Computed values

When tetragonal lanthanum silver oxide (LaAg₂O₄) (I4₁/a) (+0.75% (001) biaxial strain) is calculated with SG4, the strain energy is 0.636 meV atom⁻¹ and the average in-plane stress (σ_xx + σ_yy)/2 (tensile > 0) is 1.227 GPa.

When triclinic As₄B₂GaIn (P1) (+1.5% (001) biaxial strain) is calculated with HSE06, the calculated band gap is 0.8 eV.

We ran r²SCAN+rVV10 on rhombohedral magnesium cadmium scandium nitride (MgCdScN) (R3m) and found that its average DOS within approximately ±0.4 eV of the Fermi level is 0.510 states/eV per atom.

When rhombohedral Cd₄S₂Se₅Zn₃ (R3m) is calculated with r²SCAN, the cell volume per atom is 20 Å³/atom.

When trigonal PdNi₆Au₃Sn₂ intermetallic (P3̄m1) is calculated with GGA-PBEsol, the formation energy from the elements is -0.1 eV/atom.

When MnP-type zirconium monotelluride (at 3 GPa) is calculated with LAK, the average DOS within approximately ±0.2 eV of the Fermi level is 0.371 states/eV per atom.

When hexagonal Cu₄GeSiZr₃ (P6̄) is calculated with PET-OMAD-S (machine-learned potential), the G_Hill is 70.74 GPa, the aggregate Young's modulus Y (VRH) is 180.7 GPa, the c11 is 211.3 GPa, the c12 is 74.07 GPa, the c13 is 113.2 GPa and the c33 is 196.8 GPa.

When cubic titanium cobalt phosphide (TiCoP) (F4̄3m) is calculated with PET-OMat-S (machine-learned potential), the lowest Γ-point phonon frequency excluding acoustic modes (imaginary reported as negative) is 302.9 cm-1.